First-principles data

- MnTa4S8 (0001) surface (P6_3/mmc, #194), top layer a half layer of Mn, then 4 S: DFT-r2SCAN work function 4.27 eV
- La2PtCu (Pmc21), (001) surface, ending in half a plane of La over Cu: DFT-r2SCAN work function 2.67 eV